At the DFT-PBEsol level, the (100) surface of BaIrRhSi2 [I-4m2] (4.1 Å film) shows a computed band gap Eg of 0.00 eV. According to DFT-PBEsol, HfPo [P6₃/mmc] has a DOS near EF (about ±0.4 eV) of 0.406 states/eV per atom. At the r2SCAN+SOC level, Te substituting for Cl in Sr2CuO2Cl2 [I4/mmm] (1 in 10) (remark: doubtful) shows a DOS near EF (about ±0.4 eV) of 0.187 states/eV per atom. At the vdW-DF2 level, the (110) face of intermetallic FePt₄Pd [P4/mmm] (7.7 Å film) shows an electron work function of 5.29 eV. According to HSE12s+SOC, the (100) face of intermetallic Ti₃Zn₂Ga [Cmmm] (7.9 Å film) (remark: doubtful: it includes the strain energy of another functional's geometry) has a surface energy γ of 1.93 J m⁻². According to TASK, the (010) surface of orthorhombic ZnSnN2 [Pna21] (10.1 Å film) has a computed band gap Eg of 1.08 eV. At the HISS level, the (101) face of copper cobalt bromide (Cu₂CoBr₄) [I4̄2m] (4.9 Å film) shows an IP of 7.11 eV. At the DFT-PBEsol level, the (111) face of cubic magnesium silicide (11.0 Å film) shows an IP of 3.37 eV. According to DFT-r2SCAN, the (110) face of strontium phosphide (Sr₂P) [Fd3̄m] (11.0 Å film) has a DOS near EF (about ±0.2 eV) of 0.347 states/eV per atom. According to OFR2, intermetallic PdGaAl [I4mm] (remark: doubtful: it includes the strain energy of another functional's geometry) has a formation energy from the elements of -0.50 eV atom⁻¹. According to DFT-HSE06, Ti2InS [R-3m] has an elastic stiffness coefficient c33 of 181.2 GPa, an elastic stiffness coefficient c44 of 50.72 GPa and a Voigt-Reuss-Hill Poisson ratio ν_VRH of 0.293. According to DFT-r2SCAN, a germanium-on-gallium substitution (12-fold site) in intermetallic YCu₄Ga₆ [P6̄m2] (1 in 18) has a cell parameter a of 7.032 Å, a lattice parameter c of 3.957 Å, an average nearest-neighbor distance at the 12-coordinate dopant site of 2.835 Å and a lattice volume change on a per-atom basis of 0.363 %. According to DFT (LDA), a chlorine-on-oxygen substitution in copper sulfate (CuSO₄) [P4̄2c] (1 in 16) has a DOS near EF (about ±0.4 eV) of 0.432 states/eV per atom, a spin polarization ratio near the Fermi energy of -23.94 %, a total magnetic moment per cell of 1.089 μ_B and a max. atomic spin moment ms of 0.438 μ_B. According to HISS, a neutral nickel vacancy in magnesium nickel silicide (MgNiSi) [I4/mmm] (30-atom cell) has a DOS near EF (about ±0.4 eV) of 0.273 states/eV per atom. According to vdW-DF, a (110)-oriented film of intermetallic MoIr (about 10 Å thick ({100} on the underlying cubic axes), with Rh for the outermost Ir) has a computed band gap Eg of 0.00 eV. According to PBEsol+DMFT, a palladium-on-magnesium substitution in magnesium aluminate (MgAl₂O₄) [I4₁/amd] (1 in 4) has a maximum long-time d-shell magnetic moment in the paramagnetic phase of 1.719 μ_B and a maximum short-time (τ = 0) d-shell moment of 1.788 μ_B. According to DFT-PBEsol, a carbon-on-silicon substitution in zircon-type hafnium silicate (1 in 6) has a computed maximum gap around the Fermi energy of 4.890 eV and a computed HOMO-LUMO gap of 4.890 eV. Experiment gives undoped HfSiO4 (amorphous) a band gap of 6.0 eV. According to DFT (LDA), the (100) face of AgSrTeF [P4/nmm] (4.3 Å film) has a conduction band minimum below the vacuum level of 2.92 eV. According to DFT-HSE06, a silicon-on-germanium substitution in Ag₂MgGeS₄ [Pmn2₁] (1 in 4) has a computed maximum gap around the Fermi energy of 2.353 eV and a computed HOMO-LUMO gap of 2.353 eV. At the PET-OMat-S (machine-learned potential) level, Nb substituting for Hf in HfRh3Ge2 [P63/mmc] (1 in 6) shows a substitutional energy of 1.43 eV. According to DFT-HSE06, scandium bismuth sulfide (Sc₂BiS) [Pmmn] has an average volume per atom of 22.4 Å3/atom. According to HISS, the (101̄0) face of niobium cobalt phosphide (NbCoP) [P6̄2m] (15.6 Å film) has a DOS near EF (about ±0.2 eV) of 0.519 states/eV per atom. According to DFT-r2SCAN, a bismuth-on-germanium substitution (next to 2 Ge and 2 Si) in Sn₂SiGe₃ [Pmm2] (1 in 12) (remark: doubtful) has a substitutional energy of 0.95 eV. According to ωB97X, a neutral sulfur vacancy (site 2 of 3) in Zn₅CdS₃Se₃ [R3] (24-atom cell) has a computed maximum gap around the Fermi energy of 6.780 eV and a computed HOMO-LUMO gap of 6.780 eV.